Calculated properties

| Compound | Space group | System | Functional | Remark | Margin for making hydrogen at pH 7 by HSE06 [eV] |
|---|---|---|---|---|---|
| tetragonal SnCdRb₂Te₄ | #121 | (110) slab | band alignment (HSE06, as a correction to r2SCAN+rVV10) | about 2.1 eV less on a face of like energy | 1.93 |